α-Ti<sub>3</sub>AlC<sub>2</sub>, substitutional Au impurity at the Al site, substituted fraction x = 1/8 by vdW-DF3-opt1 (remark: doubtful: it includes the strain energy of another functional's geometry) -> substitution energy 0.20 eV
Cs2 Ge1 Se4 (C2/m, no. 12), substitutional Rb impurity at the Cs site (site 2 of 2), substituted fraction x = 1/12 by GAM (remark: doubtful: it includes the strain energy of another functional's geometry) -> substitution energy 0.19 eV
La3Co7Ga2 (C2/m), Si substituting for Ga, 1 in 6 by r²SCAN (remark: doubtful) -> substitution energy -0.43 eV
ordered LiIn<sub>0.5</sub>Ga<sub>0.5</sub>Se<sub>2</sub> (I-4, no. 82), substitutional Pb impurity at the Ga site, substituted fraction x = 1/5 by HSE -> substitution energy 1.79 eV
Mg1 Se1 (P4<sub>2</sub>/mnm, no. 136), substitutional P impurity at the Se site, substituted fraction x = 1/16 by PET-OMat-S (machine-learned potential) -> substitution energy 2.21 eV
Cu2 Ir7 La1 Y2 (C2/m, no. 12), substitutional Ca impurity at the Y site, substituted fraction x = 1/6 by BEEF-vdW (remark: doubtful: it includes the strain energy of another functional's geometry) -> substitution energy 1.12 eV
Cl6 Sn1 Zr1 (R-3, no. 148), substitutional Sb impurity at the Sn site, substituted fraction x = 1/4 by r²SCAN (remark: doubtful) -> substitution energy 2.13 eV
FePt2Ni (P4/mmm), In substituting for Ni, 1 in 8 by GGA-PBEsol -> substitution energy 0.07 eV
In7AlAs3Sb5 (P3m1), B substituting for Al, 1 in 4 by r²SCAN+D3(BJ) (remark: doubtful: it includes the strain energy of another functional's geometry) -> substitution energy 3.45 eV
ordered HfS<sub>0.8</sub>Se<sub>1.2</sub> (P-1, no. 2), substitutional Te impurity at the S site (site 2 of 2), substituted fraction x = 1/8 by r²SCAN (remark: doubtful: it includes the strain energy of another functional's geometry) -> substitution energy 1.36 eV
Sc3 Se1 (Pnma, no. 62), substitutional In impurity at the Sc site (14-fold site), substituted fraction x = 1/24 by r²SCAN -> substitution energy -0.02 eV
ordered Pt<sub>3</sub>Ge<sub>1.5</sub>Si<sub>0.5</sub> (C2/m, no. 12), substitutional Pd impurity at the Pt site (next to 3 Ge, 5 Pt and 2 Si), substituted fraction x = 1/18 by GGA-PBEsol -> substitution energy -0.15 eV
Al4 Ca1 Ir1 Si2 (P4/mmm, no. 123), substitutional In impurity at the Si site, substituted fraction x = 1/8 by HSE -> substitution energy 0.75 eV
Ag3 Hf1 Na1 S4 (P-43m, no. 215), substitutional Hg impurity at the Na site, substituted fraction x = 1/4 by optB88-vdW (remark: doubtful: it includes the strain energy of another functional's geometry) -> substitution energy 3.17 eV
Ru1 Sn2 (I4/mcm, no. 140), substitutional Cd impurity at the Ru site, substituted fraction x = 1/8 by HSE (remark: doubtful: it includes the strain energy of another functional's geometry) -> substitution energy 0.54 eV
ordered NbWSe<sub>0.5</sub>Te<sub>3.5</sub> (P3m1, no. 156), substitutional Sb impurity at the Te site (site 6 of 7), substituted fraction x = 1/21 by HSE (remark: doubtful: it includes the strain energy of another functional's geometry) -> substitution energy 1.40 eV
HfGe2SiO8 (C2/m), Sb substituting for Ge, 1 in 4 by LAK (remark: doubtful: it includes the strain energy of another functional's geometry) -> substitution energy 2.87 eV
Co2 Si3 W1 (P-4m2, no. 115), substitutional Nb impurity at the W site, substituted fraction x = 1/4 by rSCAN (remark: doubtful: it includes the strain energy of another functional's geometry) -> substitution energy -0.69 eV
Ca2 Cu4 Ge4 Y1 (C2/m, no. 12), substitutional Sr impurity at the Ca site, substituted fraction x = 1/6 by HSE -> substitution energy 0.51 eV
Ge1 Si9 Sn2 (P1, no. 1), substitutional P impurity at the Sn site (next to 2 Ge and 2 Si), substituted fraction x = 1/4 by PET-OMAD-S (machine-learned potential) -> substitution energy 0.02 eV
Cd2 O4 Sn1 (Pbam, no. 55), substitutional Se impurity at the Cd site, substituted fraction x = 1/8 by LDA (remark: doubtful: it includes the strain energy of another functional's geometry) -> substitution energy 3.42 eV
ordered Ge<sub>1.5</sub>Si<sub>1.5</sub>N<sub>4</sub> (R3, no. 146), substitutional Ga impurity at the Ge site, substituted fraction x = 1/6 by N12 (remark: doubtful: it includes the strain energy of another functional's geometry) -> substitution energy 0.89 eV
MgZnSeTe (R3m), Sb substituting for Se, 1 in 7 by WC (remark: doubtful: it includes the strain energy of another functional's geometry) -> substitution energy 3.19 eV
In2 S2 Se1 (C2/c, no. 15), substitutional Pb impurity at the In site, substituted fraction x = 1/12 by r²SCAN -> substitution energy 1.37 eV